First-principles data

Q: What does DFT-PBEsol give for rutile TiO2 with 2 Sc for Ti and 1 O vacancy in 8 formula units (lowest arrangement found, (110) film at -2% biaxial strain, space group Imm2, the ideal rutile cell's axes a ≤ b) (remark: the same calculation in PBEsol on the r2SCAN+rVV10 structure missed its lab check; for one orientation of the dopants)?
A: The optical dielectric constant along the a axis is 5.52, the ε∞ (E ∥ b) is 5.52 and the ε∞ (E ∥ c) is 6.22.

Task: estimate the a collision-limit estimate on ωB97M(2)//PBE0-D3(BJ) result for the gas-phase reaction WCl(OiPr)5 → WCl(OiPr)4 + OiPr (remark: not checked against measurements).
Answer: upper-bound log10 k(p→∞) at 200 °C, with k in s⁻¹ -15.5, upper-bound log10 k(p→∞) at 300 °C, with k in s⁻¹ -9.1 and upper-bound log10 k(p→∞) at 400 °C, with k in s⁻¹ -4.6